orthorhombic Cu2GeTe3 (space group Imm2, no. 44) (+2% (010) biaxial strain) was studied in r2SCAN-L, where its average DOS within approximately ±0.2 eV of the Fermi level equals 0.209 states/eV per atom.
Within r2SCAN, LaIr2B2N (space group I4/mmm) (+1.6% uniaxial strain along [001]) is found to have an average DOS within approximately ±0.2 eV of the Fermi level of 0.183 states/eV per atom, a strain energy of 2.369 meV/atom and a uniaxial stress (+ tensile, − compressive) of 3.951 GPa.
Within v2-sregTM, trigonal NbHf3CN3 (space group P3m1, no. 156) (lattice fixed to that of Hf3ZrCN3) is found to have an average DOS within approximately ±0.2 eV of the Fermi level of 0.237 states/eV per atom.
Within HISS+SOC, Ta3In (space group P4/mmm) (+1.2% biaxial strain in the (100) plane) is found to have an average DOS within approximately ±0.2 eV of the Fermi level of 0.478 states/eV per atom, a Fermi-surface average of v_F of 4.043 10⁵ m/s, a strain energy of 4.124 meV/atom and an average in-plane normal stress (+ tensile, − compressive) of 2.961 GPa.
Within PBEsol, Ti2Ta2Ru (space group I4/mmm) is found to have an average DOS within approximately ±0.2 eV of the Fermi level of 1.171 states/eV per atom, an isotropic shear modulus μ (Hill approximation) of 54.87 GPa, a Young's modulus E in the Hill approximation of 150.1 GPa, an elastic tensor component C11 of 251.5 GPa, an elastic tensor component C12 of 175.1 GPa and an elastic tensor component C13 of 155.8 GPa.
TiWSSe3 (space group P3m1) was studied in HSE06, where its average DOS within approximately ±0.2 eV of the Fermi level equals 0.207 states/eV per atom.
tetragonal Ni2PdRuGe2 (space group P4mm, no. 99) was studied in HSE03, where its average DOS within approximately ±0.2 eV of the Fermi level equals 0.378 states/eV per atom.
La3In2 (space group Immm) (-2.4% biaxial strain in the (010) plane) was studied in BLYP (remark: doubtful: it relaxed to a cell whose proportions differ from the given one's by over 8%), where its average DOS within approximately ±0.2 eV of the Fermi level equals 1.157 states/eV per atom, its strain energy equals 7.579 meV/atom and its average in-plane normal stress (+ tensile, − compressive) equals -1.481 GPa.
Within SG4, tetragonal AlAuS2 (space group I4/mcm, no. 140) (lattice fixed to that of InAlS2) is found to have an average DOS within approximately ±0.2 eV of the Fermi level of 0.215 states/eV per atom.
Within PBEsol, Sr2CdSi (space group Amm2) is found to have an average DOS within approximately ±0.2 eV of the Fermi level of 0.703 states/eV per atom, a Fermi-surface average of v_F of 2.291 10⁵ m/s, an isotropic shear modulus μ (Hill approximation) of 20.20 GPa, a Young's modulus E in the Hill approximation of 50.68 GPa, a Drude plasma energy ħω_p averaged over directions of 1.940 eV and a directionally averaged resistivity–mean free path product of 35.99 10⁻¹⁶ Ω m².
Within rVV10, monoclinic NiPSe3 (space group C2/m, no. 12) (+1.2% (001) biaxial strain) (remark: not the ground state) is found to have an average DOS within approximately ±0.2 eV of the Fermi level of 0.488 states/eV per atom, a near-E_F spin polarization of 15.94 %, a largest atomic spin magnetic moment of 1.063 μB, a strain energy of 2.560 meV/atom and an average in-plane normal stress (+ tensile, − compressive) of 1.540 GPa.
Within BLYP, rhombohedral Pd3Si2 (space group R-3m, no. 166) (+2.4% (0001) biaxial strain, out-of-plane dimension fixed) is found to have an average DOS within approximately ±0.2 eV of the Fermi level of 0.470 states/eV per atom.
δ-SnAu (uniaxial [1-100] strain of +3%) was studied in PBEsol, where its average DOS within approximately ±0.2 eV of the Fermi level equals 0.337 states/eV per atom, its Fermi-surface average of v_F equals 11.18 10⁵ m/s, its strain energy equals 2.742 meV/atom and its uniaxial stress (+ tensile, − compressive) equals 1.322 GPa.
cubic InRhRuTi (space group F-43m, no. 216) was studied in LDA, where its average DOS within approximately ±0.2 eV of the Fermi level equals 0.148 states/eV per atom.
orthorhombic HfSc2C2 (space group Immm, no. 71) was studied in PBEsol, where its average DOS within approximately ±0.2 eV of the Fermi level equals 0.432 states/eV per atom, its isotropic shear modulus μ (Hill approximation) equals 100.7 GPa, its Young's modulus E in the Hill approximation equals 243.7 GPa, its VRH Poisson's ratio equals 0.210, its polycrystalline P-wave velocity equals 6.494 km s⁻¹ and its polycrystalline transverse sound velocity equals 3.935 km s⁻¹.
orthorhombic MgLa (space group Cmcm, no. 63) was studied in r2SCAN, where its average DOS within approximately ±0.2 eV of the Fermi level equals 1.018 states/eV per atom, its Fermi-surface average of v_F equals 3.234 10⁵ m/s, its Drude plasma energy ħω_p averaged over directions equals 3.654 eV and its directionally averaged resistivity–mean free path product equals 15.22 10⁻¹⁶ Ω m².
cubic Ni3CrS4 (space group P-43m, no. 215) was studied in HSE06, where its average DOS within approximately ±0.2 eV of the Fermi level equals 0.718 states/eV per atom.
tetragonal Ag3PdLa4 (space group P4/mmm, no. 123) was studied in r2SCAN, where its average DOS within approximately ±0.2 eV of the Fermi level equals 0.932 states/eV per atom.
Within r2SCAN, orthorhombic Al3PtNb2 (space group Cmmm, no. 65) (+2% (001) biaxial strain, out-of-plane dimension fixed) is found to have an average DOS within approximately ±0.2 eV of the Fermi level of 0.380 states/eV per atom, a strain energy of 14.53 meV/atom and an average in-plane normal stress (+ tensile, − compressive) of 6.857 GPa.
orthorhombic AgAuZr2 (space group Cmmm, no. 65) (lattice fixed to that of Zr2AuZn) was studied in PBEsol, where its average DOS within approximately ±0.2 eV of the Fermi level equals 0.963 states/eV per atom, its Fermi-surface average of v_F equals 5.177 10⁵ m/s, its Drude plasma energy ħω_p averaged over directions equals 6.712 eV and its directionally averaged resistivity–mean free path product equals 6.634 10⁻¹⁶ Ω m².
Within LDA, tetragonal Al2CuCo3 (space group P4mm, no. 99) (+1.5% (001) biaxial strain) is found to have an average DOS within approximately ±0.2 eV of the Fermi level of 0.766 states/eV per atom, a near-E_F spin polarization of -33.68 % and a largest atomic spin magnetic moment of 1.252 μB.
trigonal In2Ni2Ge (space group P-3m1, no. 164) was studied in vdW-DF3-opt2, where its average DOS within approximately ±0.2 eV of the Fermi level equals 0.394 states/eV per atom.
Within PBEsol, cubic In4Pt (space group Pm-3m, no. 221) (lattice fixed to that of CoIn4) is found to have an average DOS within approximately ±0.2 eV of the Fermi level of 0.434 states/eV per atom.
Within SCAN+rVV10, hexagonal Ga2Au2HfBa (space group P-6m2, no. 187) is found to have an average DOS within approximately ±0.2 eV of the Fermi level of 0.429 states/eV per atom.